Calculated properties

Calculations on an O atom (bonded to 2 In and 1 Ga; to 3 In and 1 Ga without the defect; 2.91 Å from the defect) at an O vacancy with one H 2.6 Å away (charge -1; as H on metal; the missing O was bonded to 2 In and 1 Zn; the metals nearest to the vacant site are In at 1.5 Å, In at 1.9 Å, Zn at 3.3 Å, Zn at 3.4 Å and Zn at 3.5 Å) in InGaZnO4 in a low-density amorphous state at 5.53 g/cm³ with LAK on r2SCAN geometries (remark: such values missed their lab check; a learned potential made the glass; the structure isn't a minimum in HSE06; metals trap two of the electrons, and in HSE06 such forms are almost never as stable as charge +1) yield a ¹⁷O QCC (C_Q) of 4.24 MHz.
Calculations on Hf_Pt point defect in suspended monolayer 1T-PtSe2 with r2SCAN+rVV10 (remark: not checked against measurements) yield a formation energy when neutral (from hcp Hf and fcc Pt) of -2.81 eV.